| compound | symmetry | case | method | remark | result |
|---|---|---|---|---|---|
| orthorhombic ScTaO4 (scandium tantalate) | Pnc2 | - | DFT (PBEsol) | - | longest O bond length in the first coordination shell 2.148 Å |
| Sr2HfTiO6 | Amm2 | - | DFT (PBE) | - | longest O bond length in the first coordination shell 2.083 Å |
| orthorhombic MnZnO2 | Pmc2_1 | -1% biaxial strain in the (001) plane | DFT (PBE) | - | longest O bond length in the first coordination shell 2.065 Å; (001) out-of-plane strain 1.098 % |
| orthorhombic CdZnSnO4 | Imma | -1.6% biaxial strain in the (010) plane | DFT (PBEsol) | - | longest O bond length in the first coordination shell 2.292 Å; (010) out-of-plane strain 1.379 % |
| orthorhombic GeSiO4 | Fmmm | at 6 GPa | DFT (PBE) | - | longest O bond length in the first coordination shell 1.729 Å; volumetric change -5.012 % |
| monoclinic I2O5 (diiodine pentoxide) | P2_1/c | -1.5% biaxial strain in the (010) plane | r2SCAN meta-GGA | - | longest O bond length in the first coordination shell 1.980 Å; (010) out-of-plane strain 1.081 % |
| ZrSi2O6 | C222 | at 4.5 GPa | r2SCAN meta-GGA | - | longest O bond length in the first coordination shell 1.605 Å; volumetric change -4.275 % |
| Pb2ZrSnO6 | Amm2 | - | r2SCAN meta-GGA | - | longest O bond length in the first coordination shell 2.173 Å |
| orthorhombic Nb3VO8 | Cmmm | -1% uniaxial strain along [010] | r2SCAN meta-GGA | not the ground state | longest O bond length in the first coordination shell 2.088 Å; strain averaged over the two transverse directions 0.201 % |
| orthorhombic WTiO4 | Cmmm | -1% biaxial strain in the (010) plane | DFT (PBE) | - | longest O bond length in the first coordination shell 2.029 Å; (010) out-of-plane strain 0.412 % |
| orthorhombic Hg2TeO3 (mercury(I) tellurite) | Pma2 | at 2 GPa | r2SCAN+D3(BJ) | - | longest O bond length in the first coordination shell 2.214 Å; volumetric change -8.757 % |
| W3MoO12 | Pmm2 | +1.5% biaxial strain in the (100) plane | DFT (PBEsol) | - | longest O bond length in the first coordination shell 1.906 Å; (100) out-of-plane strain -1.217 % |